AlHMe2 adsorbed on bare Ru(0001) (coverage 0.99 per nm², intact) was studied in r2SCAN+rVV10 (remark: this method missed its lab check; counts from the monomer, though the vapour can be largely dimers; at best metastable, as a reacted form is lower in r2SCAN+rVV10), where its binding energy to the surface (negative if bound) equals -2.99 eV.